Simulation summary

rhombohedral ScC3O6H3 (#160) (fixed YC3O6H3 cell) was studied in HSE06, where its calculated smallest direct gap equals 5.170 eV.
Within GW (G0W0 from PBEsol), half-Heusler NbIrGe (F-43m) is found to have a calculated smallest direct gap of 1.749 eV.
In5Ga2Sb3As4 (R3m) was studied in r²SCAN50, where its calculated smallest direct gap equals 1.411 eV.
Cs2K2BeAs2 (R-3m) was studied in r²SCAN, where its calculated smallest direct gap equals 1.248 eV.
ScAlN2 (R3m) was studied in TPSS, where its calculated smallest direct gap equals 3.110 eV.
tetragonal Ba2F2ClBr (#99) was studied in M11, where its calculated smallest direct gap equals 11.21 eV.
Within evGW0@PBEsol, cubic BeZn3S4 (#215) is found to have a calculated smallest direct gap of 4.148 eV.
orthorhombic Mg2Cd2HgSe5 (#44) was studied in HISS, where its calculated smallest direct gap equals 2.257 eV.
Within PBE0, monoclinic MgPb3Sn2S6 (#12) (at a pressure of 4 GPa) (remark: doubtful: differences from other cells or methods may come from unequal k-meshes, smearings or other settings) is found to have a calculated smallest direct gap of 0.849 eV.
monoclinic ZnAl2SnN4 (#6) was studied in HSE06, where its calculated smallest direct gap equals 2.165 eV.
tetragonal Mg2GeSiP4 (#82) (fixed Mg2SnSiP4 cell) was studied in HSE06, where its calculated smallest direct gap equals 2.372 eV.
tetragonal CuHg2ScSe4 (#82) (fixed CuHg2AlSe4 cell) was studied in GW (G0W0 from r²SCAN), where its calculated smallest direct gap equals 1.266 eV.
Within HISS, trigonal ScPbIO6 (#149) is found to have a calculated smallest direct gap of 4.458 eV, a hole mass (harmonic mean over directions) of 0.655 m_e, a shear modulus (Hill average) of 40.89 GPa, a Young's modulus (Hill average) of 108.0 GPa, an elastic constant C11 of 207.9 GPa and an elastic constant C12 of 116.1 GPa.
rhombohedral Mg2Zn2SSe3 (#160) was studied in HISS+SOC, where its calculated smallest direct gap equals 3.037 eV.
Within HSE06, trigonal MgZn5O6 (#157) is found to have a calculated smallest direct gap of 2.922 eV.
monoclinic LuBS3 (#12) (fixed LaBS3 cell) was studied in HSE06, where its calculated smallest direct gap equals 3.106 eV.
Within HSE06, Sr4SbTe2Cl (I4/mmm) (-1.2% biaxial strain in the (100) plane) is found to have a calculated smallest direct gap of 1.684 eV.
LiHfRhPb (F-43m) was studied in GGA-PBEsol, where its calculated smallest direct gap equals 1.596 eV.
Within GGA-PBEsol, tetragonal CsLiSe (#129) is found to have a calculated smallest direct gap of 2.408 eV.
Within GW (G0W0 from HSE06), orthorhombic B2NP (#31) (shear strain of +1.8% between the [100] and [010] directions) is found to have a calculated smallest direct gap of 1.867 eV.
Within MS2, tetragonal Li2AgAsS4 (#121) (+4.5% (100) biaxial strain) is found to have a calculated smallest direct gap of 2.000 eV.
Within HSE06, rhombohedral InGa5AlAs7 (#160) is found to have a calculated smallest direct gap of 1.097 eV.
tetragonal MgCaTe2 (#123) was studied in GGA-PBEsol, where its calculated smallest direct gap equals 0.756 eV.
Within HSE06, tetragonal Al5AsSb4 (#119) is found to have a calculated smallest direct gap of 1.576 eV.